## columbite-type Nb2NiO6
HSE results
site-resolved spin magnetic moment of Ni: 1.72 μ_B

## Sc5Sn3 intermetallic (P6_3/mcm)
GGA-PBE results
ΔE_f: -0.69 eV/atom